DFT results

We ran transition-state theory on r²SCAN+rVV10 on the reaction O-H* + AlMe2(OiPr) → O-AlMe2* + iPrOH (AlMe2(OiPr) = isopropoxodimethylaluminium) at a full inhibitor layer of bis(dimethylamino)dimethylsilane (bound by SiMe2(NMe2)2 + H* → SiC4H12N* + C2H7N; 2.1 per nm²), less one molecule per cell, on a-SiO2 with a surface OH coverage of 4.1 per nm² (cell footprint 1.45 nm², gas pressure set to 10 Pa) (remark: not checked against measurements; one patch of a glass that a learned potential made; the reference layer relaxed to a lower form; the slab has a lower form; with estimated vibrations) and found that its Arrhenius activation energy for reaction from the adsorbed state (250 °C) is 0.81 eV, its log10 of the attempt frequency for reaction from the adsorbed state in s⁻¹ at 250 °C is 13.1, its log10 of the forward rate constant from the adsorbed state (s⁻¹) at 250 °C is 5.2, its decadic logarithm of the reverse reaction rate constant, k in s⁻¹, at 250 °C is 5.4, its Arrhenius activation energy for desorption of the gaseous product at 250 °C is 1.32 eV and its log10 of the prefactor of desorption of the gaseous product in s⁻¹ at 250 °C is 17.0. When the reaction Ru(tmm)(CO)3 → Ru(tmm)(CO)2* + CO (Ru(tmm)(CO)3 = tricarbonyl(trimethylenemethane)ruthenium) on amorphous Si3N4 with 4.3 F and 4.3 NH per nm² (1.16 nm² cell, gas at 10 Pa) is calculated with transition-state theory on rev-vdW-DF2//r²SCAN+rVV10 (remark: this method missed its lab check on sticking probabilities; its edge-sharing tetrahedra may be unusually reactive; one patch of a glass that a learned potential made; the slab has a lower form; with estimated vibrations), the Arrhenius activation energy for reaction from the adsorbed state (250 °C) is 1.88 eV, the log10 of the forward rate constant from the adsorbed state (s⁻¹) at 250 °C is -4.8, the decadic logarithm of the reverse reaction rate constant, k in s⁻¹, at 250 °C is 7.9 and the log10 of the reactive uptake coefficient at 250 °C is -17.3. We ran transition-state theory on r²SCAN+rVV10 on the reaction Mo(cht)(CO)3 → C10H7MoO3* + H* (by C-H scission; Mo(cht)(CO)3 = tricarbonyl(cycloheptatriene)molybdenum) at a full inhibitor layer of bis(dimethylamino)dimethylsilane (bound by SiMe2(NMe2)2 → SiC4H12N* + C2H6N*; 1.3 per nm²) on clean (110) surface of tungsten (cell footprint 1.48 nm², gas pressure set to 10 Pa) (remark: not checked against measurements; from a constrained structure, not a true saddle; the inhibitors move aside, over an unknown barrier; the top may be a constrained point on the way into the layer; with estimated vibrations) and found that its Arrhenius activation energy for reaction from the adsorbed state (250 °C) is 1.13 eV, its log10 of the attempt frequency for reaction from the adsorbed state in s⁻¹ at 250 °C is 8.9, its log10 of the forward rate constant from the adsorbed state (s⁻¹) at 250 °C is -2.0, its decadic logarithm of the reverse reaction rate constant, k in s⁻¹, at 250 °C is -3.5 and its log10 of the reactive uptake coefficient at 250 °C is -15.0. We ran transition-state theory on r²SCAN+rVV10 on the reaction [C4H9O3P]H* + MoO2Cl2 → [C4H9O3P]MoOCl2(OH)* at a full inhibitor layer of butylphosphonic acid (bound by BuPO3H2 + OH* → PC4H10O3* + H2O; 5.4 per nm²) on a-Al2O3 with a surface OH coverage of 7.2 per nm² (cell footprint 1.11 nm², gas pressure set to 10 Pa) (remark: not checked against measurements; an unconfirmed saddle; one patch of a glass that a learned potential made; the reference layer relaxed to a lower form; the slab has a lower form; with estimated vibrations) and found that its Arrhenius activation energy for reaction from the adsorbed state (400 °C) is 1.28 eV, its log10 of the attempt frequency for reaction from the adsorbed state in s⁻¹ at 400 °C is 12.4, its log10 of the forward rate constant from the adsorbed state (s⁻¹) at 400 °C is 2.8, its decadic logarithm of the reverse reaction rate constant, k in s⁻¹, at 400 °C is 6.2 and its log10(forward TOF / s⁻¹) at 400 °C, without the back reaction is -7.2.